First-principles data

| Compound | Space group | Case | Functional | Theoretical band gap [eV] |
|---|---|---|---|---|
| Zn3Hg2Se2Te3 | #160 | - | HISS | 1.06 |
| CoFeN2 | #115 | - | TM | 0.00 |
| AgCrTe2 | R-3m | (10-10) surface, 4.5 Å film | PBEsol+DMFT | 0.00 |
| D022-Ni3Ti (100) surface | - | 7.1 Å thick film | AM05 | 0.00 |